Simulation summary

FMnRaSb (P4/nmm), (100) face, film thickness 6.7 Å | HSE06 (remark: not the ground state) | net moment: 1.08 μB per atom
platinum dioxide (Pa-3), (001) face, film thickness 7.4 Å | vdW-DF3-opt2 | work function: 6.67 eV
β-MoB2 (R-3m), Re substituting for Mo, 1 in 8 | GGA-PBEsol | density of states within about 0.4 eV of the Fermi level: 0.273 states/eV per atom
Sr₄Te₃ (R-3m), (11-20) face, film thickness 11.5 Å | HSE06 (remark: doubtful: it includes the strain energy of another functional's geometry) | surface energy: 0.53 J/m²